DFT results

HSE gives N on O's site next to Zn on In's site in bixbyite In2O3 (space group Ia-3) (charge -1, spin 1/2, on the In site with 6 O at a mean 2.19 Å, about C1 symmetry, nucleus: In with 5 O at 2.15 to 2.28 Å and 1 N at 2.16 Å, 2.16 Å from the atom with the most spin) (remark: the isotropic part lacks core polarization) a ¹¹⁵In hyperfine A-tensor eigenvalue with the smallest absolute value of -185 MHz, a principal ¹¹⁵In hyperfine coupling constant of intermediate magnitude of -189 MHz and a largest-magnitude principal value of the ¹¹⁵In hyperfine tensor of -199 MHz.